Calculations on an O atom (bonded to 1 In, 1 Ga and 1 Zn; 3.32 Å from the defect) at interstitial H (charge +1; as a hydroxyl; nearest metals Ga at 2.4 Å, Ga at 2.6 Å, In at 2.6 Å, Ga at 2.8 Å and Ga at 2.9 Å) in amorphous In-Ga-Zn-O (In:Ga:Zn = 1:4:1) with DFT (r2SCAN) (remark: not checked against measurements; a learned potential made the glass; includes a lasting rearrangement of the glass; without the cell's charged background, about 0.2 eV higher per unit of positive charge; with the core hole its sign may differ) yield an initial-state O 1s binding energy relative to the average for oxygen in the defect-free film of -0.20 eV and a change in the atom's initial-state O 1s binding energy on introducing the defect of 0.01 eV. With DFT (r2SCAN), we obtain for Ta [Im-3m] (under a constant hydrostatic pressure of 4 GPa, in tension along [111], other stresses relaxed, stress and strain counted from the hydrostatic state) (remark: the structure may change to another form before the highest stress) a transverse strain ε⊥ orthogonal to [11̄0] and the load under an applied tensile strain of 9.4% of -3.2 %, a transverse strain ε⊥ orthogonal to [11̄0] and the load under an applied tensile strain of 10% of -3.4 %, a transverse strain ε⊥ orthogonal to [11̄0] and the load under an applied tensile strain of 12.5% of -4.2 %, a transverse strain ε⊥ orthogonal to [11̄0] and the load under an applied tensile strain of 15% of -4.8 %, a transverse strain ε⊥ orthogonal to [11̄0] and the load under an applied tensile strain of 17.5% of -5.3 % and a transverse strain ε⊥ orthogonal to [11̄0] and the load under an applied tensile strain of 20% of -5.8 %. With hybrid DFT (HSE06), we obtain for Cl on S's site in free-standing monolayer 1T-ZrS2 (remark: depends on the cell's size; not checked against measurements) an E_f (q = 0) relative to Cl₂ gas and α-S of -0.12 eV. Calculations on Ag in place of one Mo atom 4.0 Å below the stepped Mo(321) surface with BEEF-vdW on rescaled rev-vdW-DF2 geometries (remark: the same calculation in rev-vdW-DF2 missed its lab check on pure metals) yield a substitutional energy of Ag at the Mo site (μ_Ag and μ_Mo from the pure solids) of 1.98 eV. With scalar-relativistic r2SCAN, we obtain for an isolated pair of neutral Ge and Ta atoms (lowest electronic state found, head-on collision, by centre-of-mass energy) (remark: not checked against measurements) a distance of closest approach at 300 eV of 0.887 Å, a distance of closest approach at 1000 eV of 0.662 Å and a distance of closest approach at 3000 eV of 0.4874 Å. With HSE06 on r2SCAN geometries, we obtain for an O atom (neighbours Ga at 1.82 Å (which has 4 O), In at 2.13 Å (5 O), In at 2.17 Å (6 O); 2.49 Å from the defect) at interstitial H (charge -1; as H on metal; nearest metals Ga at 1.7 Å, In at 1.9 Å, Zn at 2.2 Å, Ga at 3.0 Å and In at 3.4 Å) in amorphous In-Ga-Zn oxide (In:Ga:Zn = 3:1:2) (remark: such values missed their lab check; a learned potential made the glass; the structure isn't a minimum in HSE06; usually not the lowest form at this charge; the sign means little, as η is near 1) an electric quadrupole coupling constant C_Q of the O-17 nucleus of 4.43 MHz and an asymmetry parameter of the nuclear quadrupole interaction of 0.98. With LAK on r2SCAN geometries, we obtain for an O atom (bonded to 2 In, 1 Ga and 1 Zn; 3.98 Å from the defect) at interstitial H (charge -1; as H on metal; nearest metals In at 1.8 Å, In at 1.8 Å, Ga at 2.7 Å, Ga at 3.1 Å and In at 3.2 Å) in InGaZnO₄ in the amorphous phase (remark: such values missed their lab check; a learned potential made the glass; usually not the lowest form at this charge) an electric quadrupole coupling constant C_Q of the O-17 nucleus of 2.34 MHz. With hybrid DFT (HSE06), we obtain for interstitial O in m-HfO₂ (charge +1, spin 1/2, about C1 symmetry, nucleus: Hf with 7 O at 2.04 to 2.29 Å, 3.58 Å from the atom with the most spin) a spin density integrated over the atom's Voronoi cell of -0.003 electrons and a d contribution to the site's PAW-sphere spin magnetisation of -0.003 electrons.